O2 dissociation (O2* → 2 O*) on Rh(111) with 3.0 preadsorbed PF3 per nm², slab area 1.01 × 10⁻¹⁴ cm² per cell | RPBE//rev-vdW-DF2 (remark: any barrier to entering the layer is left out) | Ea,app (from the gas-phase reactant) -0.73 eV